Within r2SCAN+U, BaCoIO6 [P-31c] is found to have an E_f of -1.43 eV atom⁻¹.
CrSbO4 (chromium antimonate) [Cmmm] was studied in r2SCAN+U+rVV10, where its E_f equals -2.00 eV atom⁻¹.
Mn2Zr5N8 [I4/mmm] was studied in r²SCAN, where its E_f equals -1.43 eV atom⁻¹.
Li4TlBr5 [I4/m] was studied in r2SCAN+rVV10, where its E_f equals -1.50 eV atom⁻¹.
Y2RhSi2 [C2/m] was studied in r²SCAN, where its E_f equals -1.03 eV atom⁻¹.
Within r²SCAN, Cs2Cd3Nb2S9 [P1] is found to have an E_f of -1.03 eV atom⁻¹.
Within r²SCAN, TiNbSn [P63/mmc] is found to have an E_f of -0.32 eV atom⁻¹.
Within GGA-PBE, P2O3 (phosphorus trioxide) [I213] is found to have an E_f of -1.51 eV atom⁻¹. In experiments on P4O6 (P21/m), the formation enthalpy is -1640 kJ/mol, or -1.7 eV/atom (298 K, relative to white phosphorus).